DFT results

Formula & Space group & Case & Theory & Remark & Electron effective mass [mₑ] & measured \\
\hline
potassium tantalum oxide & Pm$\bar{3}$m, no. 221 & -3% (001) biaxial strain & GGA-PBE & - & 0.39 & unstrained KTaO3 (perovskite, Pm-3m): electron mass 0.8 m_e (density-of-states, Seebeck coefficient) \\
CdSnSi$_{2}$O$_{6}$ & C2/c, no. 15 & under biaxial strain of +2.4% in the (001) plane, other dimensions fixed & TPSS & - & 1.70 & - \\
YScInAlO6 & R3 & -1.5% uniaxial strain along [1-100] & GGA-PBE & - & 0.46 & - \\
magnesium metasilicate & C2/m, no. 12 & - & GGA-PBEsol & - & 0.39 & - \\
Sr$_{4}$IBr$_{7}$ & Cm, no. 8 & constrained to the Ca$_{4}$IBr$_{7}$ lattice & AM05 & - & 0.72 & - \\
Al$_{3}$PAs$_{2}$ & Imm2, no. 44 & - & revPBE & doubtful & 0.33 & - \\
Mg$_{2}$CdHgTe$_{4}$ & Cm, no. 8 & - & GLLB-SC & - & 0.14 & - \\
ScB$_{2}$N$_{3}$ & Fmm2, no. 42 & - & DFT-LDA & doubtful: the gap is so narrow that the bands may be inverted & 0.48 & - \\
Rb$_{4}$HgP$_{2}$ & R$\bar{3}$m, no. 166 & - & r²SCAN & - & 0.31 & - \\
PbZnO2 & P4/nmm & +3% biaxial strain in the (001) plane & GGA-PBEsol & doubtful: the gap is so narrow that the bands may be inverted & 0.24 & - \\
SiPCl & P1, no. 1 & [001] axis strained uniaxially by -0.8% & PBEsol+D3(BJ) & doubtful & 0.95 & - \\
K$_{2}$Sn$_{2}$Se$_{5}$ & C2/c, no. 15 & at p = 4.5 GPa & r²SCAN & - & 0.41 & - \\
Cd5ZnS6 & Cm & - & PBE+D3 & - & 0.13 & - \\
lithium cesium chromate & F$\bar{4}$3m, no. 216 & - & r²SCAN & - & 3.68 & - \\
In$_{2}$GaAlN$_{4}$ & Cm, no. 8 & - & GGA-PBEsol & - & 0.09 & - \\
InGa$_{3}$Se$_{3}$S & P3m1, no. 156 & at p = 3 GPa & PBE+D3(BJ) & - & 0.11 & - \\
SnSi$_{5}$C$_{6}$ & P3m1, no. 156 & - & revPBE & - & 0.42 & - \\
Ba$_{3}$HfTi$_{2}$O$_{9}$ & Amm2, no. 38 & [001] axis strained uniaxially by +2% & GGA-PBE & - & 0.93 & - \\
Cu2S & P43212 & - & r²SCAN & - & 0.28 & - \\
MgScGaO4 & R3m & +0.8% biaxial strain in the (0001) plane & GGA-PBEsol & - & 0.41 & - \\
LaTaN$_{2}$O & Fmmm, no. 69 & under uniaxial strain of +2% in the [010] direction, other dimensions fixed & GGA-PBEsol & doubtful & 0.35 & - \\
4H-SiC & P63mc & +0.8% biaxial strain in the (11-20) plane & GFN1-xTB (tight binding) & doubtful & 0.54 & unstrained SiC (4H, P63mc): electron mass 0.36 m_e (conductivity) \\
NaICl2 & R-3m & - & DFT-LDA & - & 0.78 & - \\
YSc$_{2}$GaN$_{4}$ & Cm, no. 8 & at p = 8 GPa & GGA-PBEsol & - & 0.28 & - \\